Simulation summary

## NaBr (100) on a K2UO4 (001) substrate
r²SCAN+rVV10 results
work of separation: 0.434 J/m²
shortest distance across: 2.61 Å
interface dipole: 1.93 eV

## YNi2 (110) on a NdZn (110) substrate
r²SCAN+rVV10 results
work of separation: 2.86 J/m²
shortest distance across: 2.30 Å
contact potential: 0.539 eV

## NaH (100) on a MgGeN2 (010) substrate, lattice match 2
r²SCAN+rVV10 results
work of separation: 0.845 J/m²
shortest distance across: 1.60 Å
interface dipole: -1.83 eV

## I4mm Pb2ZrTiO6(110) [perovskite (100)] on Fdd2 Sr3As4(110)
r²SCAN+rVV10 results
work of separation: 1.14 J/m²
shortest distance across: 2.43 Å
interface dipole: -0.260 eV

## MgSiN2 (100) contacted by NiSi (011)
r²SCAN+rVV10 with HSE06 band edges results
remark: this method failed a lab check: a barrier's change between two metals on one substrate
electron barrier: 2.68 eV
hole barrier: 2.91 eV

## rhombohedral MoS2 (0001) on a PbTe (100) substrate
r²SCAN+rVV10 results
work of separation: 0.356 J/m²
shortest distance across: 3.53 Å
interface dipole: 0.208 eV

## MoN (10-10) on a KZnF3 (100) substrate
r²SCAN+rVV10 results
remark: this method failed a lab check: work of separation
work of separation: 1.67 J/m²

## CdZnTe2 (100) [zincblende (110)] contacted by Nb (110)
r²SCAN+rVV10 with HSE06 band edges results
remark: this method failed a lab check: a barrier's change between two metals on one substrate
electron barrier: 0.102 eV
hole barrier: 1.43 eV

## interface of In0.0625Ga0.9375N with Al0.375Ga0.625N, strained to GaN (0001)
HSE06 with spin–orbit coupling results
electron barrier from the first layer into the second: 0.604 eV
computed first layer's gap: 2.96 eV
computed second layer's gap: 3.88 eV

## interface of In0.125Ga0.875As0.5625P0.4375 with GaAs0.8125P0.1875, strained to AlAs0.8125P0.1875 (001)
HSE06 with spin–orbit coupling results
electron barrier from the first layer into the second: -4.3e-05 eV
hole barrier from the first layer into the second: -0.0968 eV
computed first layer's gap: 1.61 eV
computed second layer's gap: 1.52 eV

## Pt (110) on a RuIn3 (101) substrate
r²SCAN+rVV10 results
remark: this method failed a lab check: work of separation
work of separation: 3.85 J/m²

## SnF3 (100) contacted by TaP (101)
r²SCAN+rVV10 with HSE06 band edges results
remark: this method failed a lab check: a barrier's change between two metals on one substrate
electron barrier: 1.31 eV
hole barrier: 2.66 eV

## YOI on MoTe2
r²SCAN+rVV10 with HSE06 band edges results
remark: this method failed a lab check: barrier for holes
hole barrier from the lower sheet into the upper: 1.83 eV

## WTe2 (001) on a cubic PbTiO3 (110) substrate
r²SCAN+rVV10 results
shortest distance across: 2.94 Å
interface dipole: -0.155 eV

## NaI (100)/Y6WO12 (11-20)
r²SCAN+rVV10 with HSE06 band edges results
valence offset (film less substrate): 0.509 eV
conduction offset (film less substrate): 0.560 eV

## P-43m Cu3NbSe4(110) on Fd-3m Co3O4(110)
r²SCAN+rVV10 results
work of separation: 1.47 J/m²
shortest distance across: 2.03 Å
interface dipole: -0.505 eV

## Mn2Au (001) on a LaTe (100) substrate
r²SCAN+rVV10 results
work of separation: 1.80 J/m²
shortest distance across: 3.27 Å
contact potential: 1.82 eV

## Pm-3n V3Sn(100) on Cmcm InI(010)
r²SCAN+rVV10 with HSE06 band edges results
remark: this method failed a lab check: a barrier's change between two metals on one substrate
electron barrier: 0.186 eV
hole barrier: 1.23 eV

## P-421m AgYTe2(001) on Fm-3m RbBr(100)
r²SCAN+rVV10 results
work of separation: 0.350 J/m²
shortest distance across: 3.03 Å
interface dipole: 1.29 eV

## ErAs (100) on a Cs2S3 (110) substrate
r²SCAN+rVV10 results
remark: this method failed a lab check: work of separation
work of separation: 0.375 J/m²

## LiBr (100) on an AlP (100) substrate
r²SCAN+rVV10 results
work of separation: 0.685 J/m²
shortest distance across: 2.55 Å
interface dipole: -1.67 eV

## PdTe2 (0001) on a NiS (02-21) substrate
r²SCAN+rVV10 results
work of separation: 0.862 J/m²
shortest distance across: 2.47 Å
contact potential: -0.456 eV

## interface of CdS0.5Se0.5 with Hg0.125Zn0.125Cd0.75S, strained to InP (110)
HSE06 with spin–orbit coupling results
electron barrier from the first layer into the second: -0.114 eV
hole barrier from the first layer into the second: 0.272 eV
computed first layer's gap: 1.67 eV
computed second layer's gap: 1.83 eV

## CuGe2As3 in Cc, No. 9, (001) face
r²SCAN+rVV10 results
surface energy: 0.84 J/m²

## RbHoSe2 (10-14) on a Cu3VS4 (110) substrate
r²SCAN+rVV10 results
work of separation: 0.825 J/m²
shortest distance across: 2.26 Å
interface dipole: -0.669 eV

## ScAl3N4 (010) [wurtzite (11-20)]/Y3GaO6 (110)
r²SCAN+rVV10 with HSE06 band edges results
valence offset (film less substrate): 0.813 eV
conduction offset (film less substrate): 0.419 eV

## amorphous Al0.7Sn0.3O1.2N0.3/GaN insulator-semiconductor interface
r2SCAN results
remark: a learned potential made the glass
insulator density: 4.08 g/cm³
insulator's optical permittivity: 3.54

## CdSiAs2 (110) on a NaInSe2 (10-14) substrate
r²SCAN+rVV10 results
work of separation: 0.466 J/m²
shortest distance across: 2.38 Å
interface dipole: 1.08 eV

## amorphous Al2Ge2O7/GaN insulator-semiconductor interface
dielectric-dependent PBE0 results
remark: a learned potential made the glass
computed insulator gap: 6.79 eV

## NbSi2 (0001) on a BaSnO3 (100) substrate
r²SCAN+rVV10 results
shortest distance across: 1.65 Å
interface dipole: 0.471 eV

## 2D heterostructure MgCl2/GaS
HSE06 with r²SCAN's spin-orbit shift results
computed lower sheet's gap: 3.30 eV
computed upper sheet's gap: 7.44 eV

## BAs (110) on an Ag2SO4 (011) substrate
r²SCAN+rVV10 results
work of separation: 1.19 J/m²
shortest distance across: 1.48 Å
interface dipole: 0.182 eV